Simulation summary

Calculations on orthorhombic AuCoNbY in Amm2 (+0.75% uniaxial deformation along [001]) with SevenNet-l3i5 (machine-learned potential) yield a volume of 19.2 Å³/atom.
With MACE-MPA-0 (machine-learned potential), we obtain for rhombohedral Al<sub>2</sub>LaO<sub>6</sub>Y in R32 (under uniaxial strain of -3% in the [0001] direction, other dimensions fixed) an energy relative to the unstrained cell of 11.93 meV/atom and a uniaxial stress, positive in tension of -12.16 GPa.